Compound & Symmetry & System & experiment & Method & Result \\
\hline
ScAuGe & P6_3mc & (11-23) facet & - & r²SCAN+rVV10 & E_surf 1.6 J m-2 \\
CaYCu & Cmcm & (010) facet & - & r²SCAN+rVV10 & E_surf 0.5 J m-2 \\
CrZr2O6 & P-1 & - & - & r²SCAN+U+rVV10 & V/N 10 Å³/atom \\
Sr3In2UO9 & P21/c & - & - & HSE06 & calculated minimum direct band gap 3.31 eV; bandgap calculated with spin–orbit coupling (SOC) 3.20 eV \\
Cu2BeSnSe4 & I-4 & interstitial Pd & - & the study of a defect (r²SCAN, against HSE06's band edges) & formation energy of the defect with the Fermi level at mid-gap, under growth conditions that favour it 1.76 eV; interstitial E_f at E_F = E_g/2 (elemental chemical potential) 1.11 eV \\
Ca2MgZn2 & Immm & - & - & r²SCAN & D_calc 3.13 g cm⁻³; E_hull (compound itself excluded from the hull) 12 meV atom⁻¹; cohesive energy E_c 1.99 eV atom⁻¹; N(E_F) 0.51 per eV per atom \\
Ti4AlGe7 & I-4m2 & - & - & r²SCAN+rVV10 & D_calc 6.38 g cm⁻³; E_hull (compound itself excluded from the hull) -2 meV atom⁻¹; cohesive energy E_c 4.80 eV atom⁻¹; N(E_F) 0.22 per eV per atom \\
Ta2Pd3Se8 & Pbam & - & - & HSE06 & calculated minimum direct band gap 1.21 eV; bandgap calculated with spin–orbit coupling (SOC) 1.14 eV \\
W3B & Cmcm & - & - & r²SCAN & net spin moment 0.0 μB/atom \\
CoPt3O6 & Cmmm & - & - & r²SCAN+U & maximum local moment m_max 2.66 μ_B; saturation magnetic polarisation J_s 0.00 T; magnetic energy difference ΔE = E_other − E_FM (lowest-energy other order) -4 meV per magnetic atom \\
ZrMoO4 & P2/c & - & - & r²SCAN+rVV10 & shear modulus 67 GPa; modulus of elasticity 181 GPa \\
TaPd6Cd & P4/mmm & - & - & r²SCAN & D_calc 12.45 g cm⁻³; E_hull (compound itself excluded from the hull) -54 meV atom⁻¹; cohesive energy E_c 4.67 eV atom⁻¹; N(E_F) 0.25 per eV per atom \\
Tl3Te2 & P-3m1 & (10-11) facet & - & r²SCAN & E_surf 0.1 J m-2 \\
BaAg2SnS4 & I222 & - & density 5.022 g/cm³ (orthorhombic, X-ray density) & r²SCAN+rVV10 & D_calc 5.04 g cm⁻³; E_hull (compound itself excluded from the hull) -31 meV atom⁻¹; cohesive energy E_c 3.97 eV atom⁻¹ \\
CdZn4Te5 & I-4 & Va_Te (q = 0) defect & - & r²SCANh & M_tot(with vacancy) − M_tot(pristine) 0.00 μ_B \\
AsSe2S & P1 & (011) facet & - & G0W0 from r²SCAN, with the vacuum from r²SCAN & IP (G0W0) 6.60 eV; depth of the G0W0 quasiparticle conduction band edge below the vacuum level 4.22 eV \\